Computed values

crystal & symmetry & method & distance from iodine to the closest atom in its first coordination shell [Å] & longest I bond length in the first coordination shell [Å] \\
\hline
AuTlI4 & P21/c & rev-vdW-DF2 & 2.662 & 2.696 \\